Calculated properties

solution-phase reaction HBr + Cd(OH)(SeH)(H$_2$O)$_2$ → CdBr(OH)(H$_2$O)$_2$ + SeH$_2$ (solvent: water), 1 M undissociated species in pure water, implicit solvent only by DLPNO-CCSD(T)/CBS//B3LYP-D4 plus ωB97M-V/SMD solvation (remark: checked against only a few measurements) => Gibbs free energy of reaction at 25 °C -46.8 kJ/mol
the aqueous reaction HF + Ge(OH)(OGeOH) → GeF(OH) + Ge(OH)2, undissociated molecules at 1 mol/L in pure water, no explicit solvent by PBE0-D3(BJ)/SMD//B3LYP-D4 (remark: checked against only a few measurements; the continuum hydrates HF too weakly) => Gibbs free energy of reaction at 25 °C -36.1 kJ/mol
solution-phase reaction SiH$_3$(CH$_3$) + H$_2$O → SiH$_2$(OH)(CH$_3$) + H$_2$ (solvent: water), 1 M undissociated species in pure water, implicit solvent only by DLPNO-CCSD(T)/CBS//B3LYP-D4 plus ωB97M-V/SMD solvation (remark: checked against only a few measurements) => Gibbs free energy of reaction at 25 °C -64.5 kJ/mol
solution-phase reaction SiF$_3$(AsH$_2$) + H$_2$O$_2$ → SiF$_3$(OAsH$_2$) + H$_2$O (solvent: water), 1 M undissociated species in pure water, implicit solvent only by ωB97M-V/C-PCM//B3LYP-D4 (remark: checked against only a few measurements) => Gibbs free energy of reaction at 25 °C -385.3 kJ/mol